First-principles data

formula & system & theory & shortest W-Si distance from the antisite atom [Å] & shortest W-W distance from the antisite atom [Å] & Bader charge of the W antisite atom [e] & Voronoi volume of the W antisite atom [Å³] \\
\hline
tungsten substituted for silicon at the (114)[1$\bar{1}$0] symmetrical tilt grain boundary in C11b-structured WSi$_{2}$ & most stable site, one antisite atom per 0.82 nm² & DFT (r2SCAN) & 2.33 & 2.65 & -0.05 & 14.0 \\